First-principles data

Calculations on the reaction AlH2* + F* + SiH4(g) → AlH3* + SiH3F(g) at a top Al atom (originally bonded to 5 F) on fivefold-coordinated site on the α-AlF3 (01-12) surface (1.92 nm² surface cell) with rev-vdW-DF2//r²SCAN+rVV10 (remark: not checked against measurements) yield a reaction energy of the ligand's uptake of 1.07 eV.
Calculations on scission of PF3* into PF2* and F* on the (011) face of IrSi terminated by Si (axes b < a < c) with optB88-vdW//rev-vdW-DF2 (remark: the same calculation in rev-vdW-DF2 missed its lab check) yield an activation barrier from the adsorbed reactant of 0.37 eV and an energy of the transition state relative to the gas-phase reactant of -0.89 eV.
With r²SCAN, we obtain for the (40-45) boundary between twin-related grains of WC-type TaN (remark: a lower structure may exist) a shortest N-N distance of 2.60 Å, a shortest N-Ta distance of 2.03 Å and a shortest Ta-Ta distance of 2.70 Å.
Calculations on the Sn_Ge–H_i pair in Ge-I (total spin moment of 1 μB in the 0 charge state and 0 μB in the -1 charge state) with r²SCAN (remark: one charge is never the lowest (negative U)) yield a mass-weighted displacement ΔQ between the charge states (0/-1) of 2.12 amu^½ Å and a largest displacement of an atom between the charge states (0/-1) of 0.12 Å.
With r²SCAN, we obtain for an In atom (bonded to 5 O; 3.04 Å from the defect) at interstitial H (charge +1; as a hydroxyl; nearest metals In at 2.7 Å, In at 2.7 Å, In at 2.9 Å, Ga at 2.9 Å and In at 3.0 Å) in amorphous In-Ga-O with In:Ga = 1:1 (remark: not checked against measurements; a learned potential made the glass; without the cell's charged background, about 0.2 eV higher per unit of positive charge; with the core hole its sign may differ) an initial-state In 1s binding-energy shift (relative to its element's mean in the defect-free film) of -0.26 eV and an initial-state In 1s binding-energy shift (relative to the same atom without the defect) of 0.04 eV.
With r²SCAN+rVV10, we obtain for HNEtMe adsorbed on bare Rh(111) (intact molecule, surface coverage 1.01 nm^-2) (remark: this method missed its lab check) an adsorption energy (negative if bound) of -1.65 eV.
With RPBE//PBE0-D3(BJ), we obtain for the gas-phase reaction WOI4 → WI4 + O (remark: not checked against measurements) a reaction enthalpy at 298 K of 569.7 kJ/mol.
Calculations on an O vacancy with 2 La in place of Zr and Hf beside it near the interface of orthorhombic Hf0.5Zr0.5O2(100) on amorphous SiO2 (0.7 Å into the orthorhombic Hf0.5Zr0.5O2 from interface 1) with HISS (remark: one site in one model; a hybrid's energy for a metal is a doubtful reference; not checked against measurements) yield a passivation reaction energy (negative if exothermic) exchanging atoms with double hcp La, hcp Zr and hcp Hf (Fermi level at mid-gap of orthorhombic Hf0.5Zr0.5O2) of 1.04 eV.
With B3LYP-D4/C-PCM with no outer waters, we obtain for Zn(C3H4N2)(OH)(H2O)3⁺ (aq) (trigonal bipyramidal, singlet, ligand bound by 1 ring N, protonated at ring N; ligand, in any protonation state: imidazole) a bond length from Zn to the ligand's ring N of 2.014 Å, a bond length from Zn to hydroxide of 1.913 Å, a shortest bond length from Zn to water of 2.114 Å and a longest bond length from Zn to water of 2.254 Å.
With RPBE ΔSCF on r²SCAN+rVV10 geometries, we obtain for a surface Ti atom (bonded to 5 N, and to Si of the adsorbate; 0.1 Å below the adsorbate-free surface's top heavy atom) beside reacted SiHCl3 (split into Cl2HSi (on Ti) and Cl (on Ti)) on clean TiN(100) (adsorbate coverage of 0.86 per nm²) (remark: its lab check passed, but had no case like this; its calibration, in a metal, may not carry over; other products may be lower) a core-level Ti 2p3/2 binding energy (from the Fermi level, calibrated to one measured line) of 454.74 eV.
Calculations on acac(ads) + NH3(ads) → Hacac(ads) + NH2(ads) on Ru(10-15) (Hacac: acetylacetone (enol), acac: acetylacetonate) with RPBE//rev-vdW-DF2 yield an activation barrier from the separately adsorbed reactants of 0.86 eV.
With PBEsol on r²SCAN geometries, we obtain for a recoiling Si atom in Si3N4 (β-Si3N4 structure, bonded to 4 N, 182-atom cell at 0 K, kicked about 3° off [11-20], 25° from pointing at a bonded neighbour, on a line that passes 0.7 Å from the N atom 1.6 Å ahead, one trajectory after a recoil of 39.1 eV) (remark: not checked against measurements) an energy stored in the relaxed damage of 9.26 eV.
Calculations on single Zn atom on a freestanding h-BN sheet, one layer thick, with one N atom removed with r²SCAN+rVV10 (remark: not checked against measurements) yield a barrier to pass through the sheet from where it lands (from above) of 3.33 eV and a barrier to pass through the sheet from where it lands (from below) of 3.33 eV.
Calculations on the aqueous cleavage of the Si-N bond of Si(NH2)2F-NHSiH3 (a cluster model of silicon nitride) by H2O2 (keeping its O-O bond) (1 M etchant, 3 more waters treated explicitly, associative channel) with r²SCAN-D4/SMD//B3LYP-D4 (remark: this method missed its lab check; in ωB97M-V/SMD it lies below a neighboring minimum, so is no barrier from that side; a structure keeps a stray imaginary mode) yield a Gibbs energy of the second transition state relative to the separated reactants (H transfer, 25 °C) of 26.1 kJ/mol.
With rev-vdW-DF2, we obtain for H2O2 on Ir(111) a shortest bond from adsorbate O to surface Ir of 2.23 Å, a longest O-H bond length within the adsorbate of 1.00 Å and a O-O bond length within the adsorbate of 1.48 Å.
With r²SCAN, we obtain for a free-standing 0.47 nm diameter [100] nanowire of RuSi (space group Pm-3m) (4 atoms per repeat, as Ru2Si2, 300 K, current along the wire) (remark: not checked against measurements) a ballistic conductance (Fermi level shifted by -0.2 eV) of 2.93 G₀, a ballistic conductance (Fermi level shifted by -0.1 eV) of 2.26 G₀, a ballistic conductance (Fermi level shifted by +0.1 eV) of 2.97 G₀ and a ballistic conductance (Fermi level shifted by +0.2 eV) of 3.34 G₀.